DFT results

According to r²SCAN, Y6PdSe3S2 (No. 12) has a width of the hyperbolic region of 0.00 eV and a mean imaginary part of the interband dielectric function from 800 to 2500 nm of 29.
According to r²SCAN, Ni2PdSe4 (No. 227) has an unscreened Drude plasma frequency ħω_p of 3.36 eV, a lowest plasmon frequency of 4.49 eV, an above-plasmon transparency window width of 0.00 eV, a −Re(ε)/Im(ε) at a wavelength of 633 nm of 0.32, a total solar absorptance of an opaque surface of 41 % and a visible light transmittance of a 10 nm film of 31 %.
According to r²SCAN, Ce2CuGe6 (Amm2) has a DOS(E_F) of 0.50 per eV per atom.
According to r²SCAN, Ca5Mg4Rh4 (No. 87) has an incompressibility of 54 GPa.
At the r²SCAN level, Sc6Sn2B (No. 225) shows a Fermi-level DOS projected onto Sc 3d orbitals (per eV per Sc atom) of 0.78, a Fermi-level DOS projected onto Sn 5s orbitals (per eV per Sn atom) of 0.004, a Fermi-level DOS projected onto Sn 5p orbitals (per eV per Sn atom) of 0.11 and a Fermi-level DOS projected onto B 2p orbitals (per eV per B atom) of 0.068.
According to r²SCAN, Sc2RhIrAl4 (No. 38) has a mean atomic volume of 17.1 Å3/atom.
According to r2SCAN+rVV10, Ba2CdTe2F2 (No. 115) has a calculated E_g^dir of 2.21 eV and a calculated E_g (with SOC) of 1.98 eV.
According to r2SCAN+U shifted to the HSE06 gap, MgFe2O4 (Imma) has a direct optical absorption onset E_onset at 1 μm⁻¹ of 3.30 eV, a calculated absorption onset energy minus bandgap of 0.58 eV, a direct optical absorption onset E_onset at 10 μm⁻¹ of 3.88 eV, an optical absorption coefficient for vertical transitions at a wavelength of 589 nm of 0.00 per μm and a photovoltaic efficiency limit of a 0.5 μm film from direct optical transitions of 1.9 %.
According to r²SCAN, V3Cr3As2 (No. 155) has a NN V–Cr separation of 2.31 Å and a NN Cr–As separation of 2.58 Å.
According to r2SCAN+rVV10, LaI3 (No. 63) has an in-plane electron effective mass of 1.4 m_0, an electron DOS effective mass of 1.4 m_0, a N_C (300 K) of 4.3e+19 cm⁻³, an energy separation to the next conduction band of 0.17 eV, an effective mass of holes of 0.69 m_0 and an in-plane m_h* of 0.53 m_0.
At the r²SCAN level, Gd2Au (No. 62) shows a modulus of the Gd atomic spin moment with SO coupling of 7.17 Bohr magnetons.
According to r²SCAN, GaF3 (R-3c) has a valence-band hole effective mass within the ab plane of 9.7 m_0 and a hole effective mass along [001] of 6.9 m_0.
At the r²SCAN level, ZrZnGa (No. 194) shows a zirconium 4d occupation number per atom of 3.3, a barycentre of the filled part of the Zr 4d band referenced to the Fermi energy of -2.10 eV, a zinc 3d occupation number per atom of 9.9, a barycentre of the filled part of the Zn 3d band referenced to the Fermi energy of -7.70 eV, a gallium 4s occupation number per atom of 1.2 and a barycentre of the filled part of the Ga 4s band referenced to the Fermi energy of -7.24 eV.
According to r2SCAN+U+rVV10, Sr2VCl6 (No. 14) has a Θ_CW of -0.13 K.
At the r²SCAN level, Cu2In2SiS6 (Cc) shows a ∂E_g/∂p of 6.7 meV/GPa, a calculated ∂E_g/∂(ln V) of -0.32 eV, a calculated direct band gap deformation potential ∂E_g,dir/∂ln V of -0.32 eV and a bulk modulus of 48.0 GPa.
At the r²SCAN level, AgPt2S4 (No. 227) shows a DOS(E_F) of 0.63 per eV per atom.
According to r²SCAN, LaNiAs2 (No. 63) has a magnitude of the Ni quadrupole coupling constant of 8.70 MHz and a highest-frequency Ni NQR line of 4.43 MHz.
At the r2SCAN+rVV10 level, CsNaWS4 (P21/m) shows an energy above the hull (EAH) of 4 meV per atom, a cohesive energy of the solid of 4.32 eV atom⁻¹, a volumetric mass density of 3.87 g/cm^3 and an energy of formation including the spin-orbit interaction of -1.083 eV atom⁻¹.
According to r2SCAN+rVV10, Ba4As2O (No. 107) has an elastic modulus c11 of 75.3 GPa, an elastic modulus c12 of 24.6 GPa, an elastic modulus c13 of 27.6 GPa, an elastic modulus c33 of 68.2 GPa, an elastic modulus c44 of 17.1 GPa and an elastic modulus c66 of 23.5 GPa.
At the r2SCAN+rVV10 level, HgBiAs (No. 160) shows a L* value of 79, an a* of -4, a CIE 1976 b* coordinate of -4 and a metric chroma C*_ab of 6.
According to r²SCAN, CaY4 (No. 87) has a Bader partial charge averaged over Ca sites of 1.09 e and a Bader partial charge averaged over Y sites of -0.20 e.
According to r²SCAN, Mg3Zr (P4/mmm) has an average Bader volume per Mg atom of 16.4 Å³ and an average Bader volume per Zr atom of 39.7 Å³.
According to r²SCAN, Tl2C2O4 (No. 14) has an oxygen 2p occupation number per atom of 4.7 and an oxygen 2p band centre (filled states only, valence band top at zero) of -3.55 eV.
At the r²SCAN level, NaYbSiO4 (No. 62) shows a modulus of rigidity of 51.9 GPa, an elastic modulus (E) of 135 GPa, a Poisson's ratio of 0.30, a volumetric mass density of 5.38 g/cm^3, a bulk modulus of 109 GPa and an A_U of 0.12.